Computed values

crystal; system; method; remark; result
amorphous HfO2 with 6.7 OH per nm²; "reaction O-H* + ZrCp(NMe2)3 → O-Zr(C5H5)(NMe2)2* + HNMe2 (ZrCp(NMe2)3 = (cyclopentadienyl)tris(dimethylamido)zirconium) at a full inhibitor layer of (dimethylamino)trimethylsilane (bound by SiMe3(NMe2) + H* → SiC3H9* + C2H7N; 2.5 per nm²), 1.19 nm² cell, gas at 10 Pa"; transition-state theory on r2SCAN+rVV10; "not checked against measurements; a surface atom is drawn up, over an unknown barrier; an unconfirmed saddle; one patch of a glass that a learned potential made; other bonds change too; with estimated vibrations"; "log10 of net reaction events per site per second at 150 °C, disregarding competing reactions -21.5; log10 of net reaction events per site per second at 250 °C, disregarding competing reactions -18.4; log10 of net reaction events per site per second at 350 °C, disregarding competing reactions -16.3"
bare Cu(111); "reaction [C8H17O3P]H* + RuO4 → [C8H17O3P]RuO3(OH)* at a full inhibitor layer of octylphosphonic acid (bound by OctPO3H2 → PC8H18O3* + ½ H2; 5.4 per nm²), less one molecule per cell,, 1.48 nm² cell, gas at 10 Pa"; transition-state theory on rev-vdW-DF2//r2SCAN+rVV10; "not checked against measurements; from a constrained structure, not a true saddle; the rate leaves out the wait in a deeper state, so may be far too fast; the reference layer relaxed to a lower form; the top may be a constrained point on the way into the layer; with estimated vibrations"; "log10 of net reaction events per site per second at 150 °C, disregarding competing reactions -1.5; log10 of net reaction events per site per second at 250 °C, disregarding competing reactions -1.1; log10 of net reaction events per site per second at 350 °C, disregarding competing reactions -1.2"
bare W(110); "reaction MoCl5 → MoCl4* + Cl* at a full inhibitor layer of CF3C2H4SH (bound by CF3C2H4SH → C3H4SF3* + ½ H2; 6.1 per nm²), 1.48 nm² cell, gas at 10 Pa"; transition-state theory on rev-vdW-DF2//r2SCAN+rVV10; "not checked against measurements; an inhibitor lifts off the surface, over an unknown barrier; from a constrained structure, not a true saddle; includes a rearrangement of the surface; the final products' energy is unknown; the inhibitors move aside, over an unknown barrier; the top may be a constrained point on the way into the layer; with estimated vibrations"; "log10 of net reaction events per site per second at 250 °C, disregarding competing reactions -36.1; log10 of net reaction events per site per second at 400 °C, disregarding competing reactions -28.4; log10 of net reaction events per site per second at 550 °C, disregarding competing reactions -23.4"
methylated amorphous SiO2 (a model of SiOCH), with 2.8 Si-CH3 and 1.4 OH per nm²; "reaction O-H* + Si(OH)(OtBu)3 → O-Si(OH)(OtBu)2* + tBuOH (Si(OH)(OtBu)3 = tris(tert-butoxy)(hydroxy)silane) at a full inhibitor layer of (dimethylamino)trimethylsilane (bound by SiMe3(NMe2) + H* → SiC3H9* + C2H7N; 0.7 per nm²), 1.45 nm² cell, gas at 10 Pa"; transition-state theory on optB88-vdW//r2SCAN+rVV10; "not checked against measurements; one patch of a glass that a learned potential made; the slab may have a lower form; with estimated vibrations"; "log10 of net reaction events per site per second at 150 °C, disregarding competing reactions -13.6; log10 of net reaction events per site per second at 250 °C, disregarding competing reactions -11.8; log10 of net reaction events per site per second at 350 °C, disregarding competing reactions -10.6"
pristine TiN(100); "reaction [CH3S]* + Mo(CO)6 → [CH3S]Mo(CO)5* + CO at a full inhibitor layer of methanethiol (bound by MeSH → CH3S* + ½ H2; 6.2 per nm²), 1.78 nm² supercell, gas pressure 10 Pa"; transition-state theory on optB88-vdW//r2SCAN+rVV10; "not checked against measurements; from a constrained structure, not a true saddle; with estimated vibrations"; "log10 of net reaction events per site per second at 150 °C, disregarding competing reactions -15.2; log10 of net reaction events per site per second at 250 °C, disregarding competing reactions -12.7; log10 of net reaction events per site per second at 350 °C, disregarding competing reactions -11.0"
clean Mo(110); "reaction C4H9S* → C4H9* + S* at a full inhibitor layer of butanethiol (bound by BuSH → C4H9S* + ½ H2; 5.9 per nm²), surface cell area 1.54 nm²"; transition-state theory on rev-vdW-DF2//r2SCAN+rVV10; "r2SCAN+rVV10 missed its lab check on layers' densities and losses; a structure isn't fully relaxed; the loss may only thin the layer; the product can fall back, so it assumes a further step that takes 1 s; the products may lie far above their lowest places; with estimated vibrations"; "log10 of net reaction events per site per second at 150 °C, disregarding competing reactions 3.4; log10 of net reaction events per site per second at 250 °C, disregarding competing reactions 2.8; log10 of net reaction events per site per second at 350 °C, disregarding competing reactions 2.3; log10 of net reaction events per site per second at 450 °C, disregarding competing reactions 1.9"
clean Ru(0001); reaction Hf(MeCp)2Me2 → Hf(MeCp)2Me* + Me* (Hf(MeCp)2Me2 = dimethylbis(methylcyclopentadienyl)hafnium), 1.57 nm² supercell, gas pressure 10 Pa; transition-state theory on r2SCAN+rVV10; "this method missed its lab check on sticking probabilities; a higher saddle may lie on the way; a lower path may exist; other bonds change too; the adsorbed molecule has a nearly broken bond; with estimated vibrations"; "log10 of net reaction events per site per second at 150 °C, disregarding competing reactions 4.1; log10 of net reaction events per site per second at 250 °C, disregarding competing reactions 4.1; log10 of net reaction events per site per second at 350 °C, disregarding competing reactions 4.0; log10 of net reaction events per site per second at 450 °C, disregarding competing reactions 4.0"
amorphous Al₂O₃ surface bearing 7.2 OH groups per nm²; "reaction O-H* + InMe3 → O-InMe2* + CH4 (InMe3 = trimethylindium) at a full inhibitor layer of aniline (bound by aniline + OH* → C6H6N* + H2O; 4.5 per nm²), 1.11 nm² supercell, gas pressure 10 Pa"; transition-state theory on rev-vdW-DF2//r2SCAN+rVV10; "not checked against measurements; one patch of a glass that a learned potential made; the slab has a lower form; with estimated vibrations"; "log10 of net reaction events per site per second at 150 °C, disregarding competing reactions -17.8; log10 of net reaction events per site per second at 250 °C, disregarding competing reactions -15.1; log10 of net reaction events per site per second at 350 °C, disregarding competing reactions -13.1"